Simulation summary

(221)-oriented AuCu3-type lanthanum tristannide surface / r2SCAN meta-GGA / work function φ: 3.63 eV
(111)-oriented Ba2IrO6 surface in Fm-3m / r2SCAN meta-GGA / work function φ: 4.88 eV
(111)-oriented VMo surface in Pm-3m / r2SCAN meta-GGA / work function φ: 4.09 eV
(100)-oriented Nb2Fe2CoSi surface in Cmcm / r2SCAN meta-GGA / work function φ: 4.24 eV
(10-11)-oriented PdCuSb2 surface in P-3m1 / r2SCAN meta-GGA / work function φ: 4.52 eV
Pd3Au3Zn2Al4 in P-3m1, (01-14) surface / r2SCAN meta-GGA / work function φ: 4.77 eV
(01-12)-oriented ZrCu2As2 surface in P-3m1 / r2SCAN meta-GGA / work function φ: 4.41 eV
(010)-oriented Sc2Ru3Ga surface in Cmmm / r2SCAN meta-GGA / work function φ: 3.88 eV